First-principles data

Y5ZrN6 (C2/m), C substituting for N (site 1 of 2), 1 in 18 | optPBE-vdW | D(E) averaged from about 0.4 eV below to about 0.4 eV above E_F 0.110 states/eV per atom